Calculated properties

1. fluorinated ZnO(10-10) (wurtzite) with F at 11.9 per nm², O atom (bonded to H and C; donating an H bond to F) of intact adsorbed HCOOH, coverage 0.75 × 10¹⁴ cm⁻²: r2SCAN+rVV10 (remark: the surface is metastable, as it has a lower form; at best metastable, as a reacted form is lower) bond length O-H 1.01 Å, bond length O-C 1.29 Å, hydrogen-bond length from H to its acceptor (donated to F) 1.55 Å, height above the adsorbate-free surface's top heavy atom 1.6 Å
2. bare θ-TaN(0001), ending in Ta, O atom (in CH2O; bonded to H and C, and to Ta of the surface) of reacted HCOOH (split into CH2O (on Ta) and O (on Ta)), coverage 1.12 × 10¹⁴ cm⁻²: r2SCAN+rVV10 (remark: the surface is metastable, as it has a lower form; other products may be lower) bond length O-H 0.97 Å, bond length O-C 1.45 Å, bond length O-Ta (to the surface) 2.31 Å, height above the adsorbate-free surface's top heavy atom 2.3 Å
3. amorphous HfO2 with a surface OH density of 6.7 nm⁻², surface O atom (bonded to H and Hf, and to C of the adsorbate; 0.8 Å above the adsorbate-free surface's top heavy atom) beside intact adsorbed HCHO, coverage 0.84 × 10¹⁴ cm⁻²: r2SCAN+rVV10 (remark: one small patch, and a learned potential made the glass; at best metastable, as a reacted form is lower; a bond of the surface opens) bond length O-H 0.97 Å, bond length O-Hf 2.44 Å, bond length O-C (to the adsorbate) 1.47 Å
4. α-cristobalite SiO2(101) with 4.9 single silanols per nm², O atom (in a molecule with no bond to the surface; bonded to H and Si; accepting 2 H bonds from O, donating an H bond to O) of intact adsorbed SiMe3(OH), coverage 0.61 per nm²: r2SCAN+rVV10 bond length O-H 0.98 Å, bond length O-Si 1.69 Å, shortest hydrogen-bond length from H to its acceptor (accepted from O) 1.77 Å, hydrogen-bond length from H to its acceptor (donated to O) 1.80 Å, height above the adsorbate-free surface's top heavy atom 1.0 Å
5. β-phase Ga2O3 (010) facet with a hydroxyl layer of 5.8 terminally bound and 5.8 bridge-bonded OH per nm², surface O atom (bonded to H and Ga, and to Ga of the adsorbate; donating an H bond to O; 0.5 Å below the adsorbate-free surface's top heavy atom; one of 2 alike) beside the adsorbed product of the step O-H* + O-GaMe2* → (O)2GaMe* + CH4 (earlier: GaMe3 binds at O-H and loses Me as CH4), coverage 0.73 × 10¹⁴ cm⁻²: r2SCAN+rVV10 (remark: the product may have lower forms) bond length O-H 0.97 Å, bond length O-Ga 1.90 Å, bond length O-Ga (to the adsorbate) 2.02 Å, hydrogen-bond length from H to its acceptor (donated to O) 1.96 Å
6. hydroxylated hexagonal La2O3(0001) surface at a coverage of 10.0 OH nm⁻², O atom (in C7H12NOZr; bonded to H and Zr; accepting 2 H bonds from O) of the adsorbed product of the step O-Zr(C5H5)(NMe2)2* + H2O → O-Zr(C5H5)(NMe2)(OH)* + HNMe2 (earlier: ZrCp(NMe2)3 binds at O-H and loses NMe2 as HNMe2), coverage 0.83 × 10¹⁴ cm⁻²: r2SCAN+rVV10 (remark: one of several forms of this termination; the surface is metastable, as it has a lower form; the product may have lower forms) bond length O-H 0.96 Å, bond length O-Zr 2.13 Å, shortest hydrogen-bond length from H to its acceptor (accepted from O) 1.97 Å, height above the adsorbate-free surface's top heavy atom 1.4 Å
7. hydroxylated monoclinic ZrO2(-111), with 4.5 bridging OH per nm², surface O atom (bonded to H and Zr, and to Al of the adsorbate; 0.9 Å above the adsorbate-free surface's top heavy atom) beside intact adsorbed AlEt3, coverage 0.75 per nm²: r2SCAN+rVV10 (remark: a bond of the surface opens) bond length O-H 0.96 Å, bond length O-Zr 2.18 Å, bond length O-Al (to the adsorbate) 1.87 Å
8. amorphous Si3N4 with 4.3 NH2 and 4.3 NH per nm², O atom (in a molecule with no bond to the surface; bonded to H and C; donating an H bond to O) of intact adsorbed hexafluoroacetylacetone (enol), coverage 0.86 per nm²: r2SCAN+rVV10 (remark: one small patch, and a learned potential made the glass; the surface is metastable, as it has a lower form; at best metastable, as a reacted form is lower) bond length O-H 1.01 Å, bond length O-C 1.31 Å, hydrogen-bond length from H to its acceptor (donated to O) 1.63 Å, height above the adsorbate-free surface's top heavy atom 1.7 Å
9. bare Rh(111), O atom (bonded to H and Si, and to Rh of the surface) of intact adsorbed SiMe3(OH), coverage 1.01 per nm²: r2SCAN+rVV10 bond length O-H 0.97 Å, bond length O-Si 1.70 Å, bond length O-Rh (to the surface) 2.21 Å, height above the adsorbate-free surface's top heavy atom 2.3 Å
10. clean (10-10) surface of GaN, O atom (bonded to H and C, and to Ga of the surface) of intact adsorbed MeOH, coverage 1.01 × 10¹⁴ cm⁻²: r2SCAN+rVV10 (remark: at best metastable, as a reacted form is lower) bond length O-H 0.97 Å, bond length O-C 1.45 Å, bond length O-Ga (to the surface) 2.04 Å, height above the adsorbate-free surface's top heavy atom 1.9 Å
11. clean (110) face of TiO2 in the rutile structure, surface O atom (bonded to H and 2 Ti; donating an H bond to S; level with the adsorbate-free surface's top heavy atom) beside the adsorbed product of the step H2S → SH* + H* (H2S dissociates at a bond to H), coverage 0.87 × 10¹⁴ cm⁻²: r2SCAN+rVV10 (remark: the product may have lower forms) bond length O-H 0.98 Å, bond length O-Ti 2.00 Å, hydrogen-bond length from H to its acceptor (donated to S) 2.33 Å